First-principles data

anatase TiO₂ co-doped with 1 La and 1 P on Ti sites per 16 formula units, lowest in energy of the arrangements tried, relaxed to σ_ij = 0, P1 space group, ideal anatase frame with a ≤ b, one domain, fixed-strain response at 0 K; DFT-PBEsol (remark: the same calculation in r2SCAN+rVV10 missed its lab check; the cell is polar, so this may be a frozen ferroelectric's response); permittivity between fields of ±1 MV/cm (along b): 55.0; polarization induced by 1 MV/cm (along b, in the stiffer sense): 4.45 μC/cm²; energy density stored at 1 MV/cm (along b, in the stiffer sense): 2.18 J/cm³; polarization induced by 1 MV/cm (along b, in the softer sense): 5.10 μC/cm²; energy density stored at 1 MV/cm (along b, in the softer sense): 2.62 J/cm³
perovskite (SrZrO₃)_8 cell with Al occupying 1 and Nb occupying 1 of the Zr positions, most stable ordering found, relaxed to zero stress, space group P-1, pc axes ordered a ≤ b ≤ c, single domain at 0 K, clamped lattice; DFT (LDA) (remark: not checked against measurements); permittivity between fields of ±1 MV/cm (along b): 53.0; polarization induced by 1 MV/cm (along b): 4.61 μC/cm²; energy density stored at 1 MV/cm (along b): 2.31 J/cm³
Sr₅Ti₄O₁₃ in the Ruddlesden-Popper structure with 4 substitutional Pb on the Sr sublattice per 2-formula-unit cell, most stable ordering found, relaxed to zero stress, space group P-1, a ≤ b in the undistorted Ruddlesden-Popper cell, single domain at 0 K, clamped lattice; DFT-PBEsol (remark: the same calculation in r2SCAN+rVV10 missed its lab check); permittivity between fields of ±1 MV/cm (along a): 149; polarization induced by 1 MV/cm (along a): 13.14 μC/cm²; energy density stored at 1 MV/cm (along a): 5.20 J/cm³
perovskite SrTiO3 with 2 Ba for Sr and 2 Hf for Ti in 8 formula units, one quasi-random cell, stress-free, space group Cc, pseudocubic axes a ≤ b ≤ c, single domain at 0 K and fixed strain; DFT-PBEsol (remark: the same calculation in r2SCAN+rVV10 missed its lab check; seems to include a switch that may be irreversible; the cell is polar, so this may be a frozen ferroelectric's response; omits the quantum motion that keeps real SrTiO3 non-polar); permittivity between fields of ±1 MV/cm (along b): 163; polarization induced by 1 MV/cm (along b, in the stiffer sense): 5.65 μC/cm²; energy density stored at 1 MV/cm (along b, in the stiffer sense): 2.63 J/cm³; polarization induced by 1 MV/cm (along b, in the softer sense): 22.96 μC/cm²; energy density stored at 1 MV/cm (along b, in the softer sense): 7.50 J/cm³
perovskite compound BiAlO₃, unstressed R3c cell, pseudocubic setting a ≤ b ≤ c, monodomain, constant strain, 0 K; DFT (LDA) (remark: not checked against measurements; the cell is polar, so this may be a frozen ferroelectric's response); permittivity between fields of ±1 MV/cm (along b): 55.5; polarization induced by 1 MV/cm (along b, in the stiffer sense): 4.47 μC/cm²; energy density stored at 1 MV/cm (along b, in the stiffer sense): 2.18 J/cm³; polarization induced by 1 MV/cm (along b, in the softer sense): 5.17 μC/cm²; energy density stored at 1 MV/cm (along b, in the softer sense): 2.66 J/cm³
(001)-oriented BaTiO₃/BaSnO₃ perovskite superlattice, 2 and 2 cation planes in turn, stress-free, space group Amm2, pseudocubic axes a ≤ b, single domain at 0 K and fixed strain; r2SCAN+rVV10 with PBEsol's Born charges and ε∞ (remark: this method missed its lab check); permittivity between fields of ±1 MV/cm (normal to the layers): 28.3; polarization induced by 1 MV/cm (normal to the layers): 2.42 μC/cm²; energy density stored at 1 MV/cm (normal to the layers): 1.21 J/cm³
anatase-type TiO₂–SnO₂ superlattice with (001) stacking, 5:1 layering, zero stress, I-4m2, ideal-anatase axes labelled a ≤ b, monodomain at 0 K, strain held fixed; DFT (LDA) (remark: the same calculation in r2SCAN+rVV10 missed its lab check); permittivity between fields of ±1 MV/cm (normal to the layers): 20.1; polarization induced by 1 MV/cm (normal to the layers): 1.69 μC/cm²; energy density stored at 1 MV/cm (normal to the layers): 0.85 J/cm³
8-formula-unit perovskite CaTiO₃ cell containing 2 K substituted for Ca and 1 vacant O site, lowest-energy configuration found, zero stress, space group Pm, pseudocubic axes a ≤ b ≤ c, single-domain response at 0 K and constant strain; DFT-PBEsol (remark: the same calculation in r2SCAN+rVV10 missed its lab check; the perovskite cell's tilts and polarity may come from its cation order; the cell is polar, so this may be a frozen ferroelectric's response; r2SCAN+rVV10 overestimates undoped CaTiO3's permittivity); permittivity between fields of ±1 MV/cm (along a): 160; polarization induced by 1 MV/cm (along a): 14.07 μC/cm²; energy density stored at 1 MV/cm (along a): 4.84 J/cm³
a (110) superlattice of rock-salt MgO and ZnO, 2 and 2 cation planes in turn, stress-free, space group Pmmn, pseudocubic axes a ≤ b, single domain at 0 K and fixed strain; r2SCAN+rVV10 with PBEsol's Born charges and ε∞ (remark: not checked against measurements; r2SCAN+rVV10 misses the rise in permittivity seen in real (Be,Mg)O films); permittivity between fields of ±1 MV/cm (normal to the layers): 13.7; polarization induced by 1 MV/cm (normal to the layers): 1.12 μC/cm²; energy density stored at 1 MV/cm (normal to the layers): 0.56 J/cm³
a (001) superlattice of perovskite CaTiO3 and CaZrO3, 1 and 1 cation planes in turn, stress-free, space group P21, pseudocubic axes a ≤ b, single domain at 0 K and fixed strain; DFT (LDA) (remark: the same calculation in r2SCAN+rVV10 missed its lab check; the cell is polar, so this may be a frozen ferroelectric's response; r2SCAN+rVV10 overestimates undoped CaTiO3's permittivity); permittivity between fields of ±1 MV/cm (normal to the layers): 45.6; polarization induced by 1 MV/cm (normal to the layers): 3.95 μC/cm²; energy density stored at 1 MV/cm (normal to the layers): 1.98 J/cm³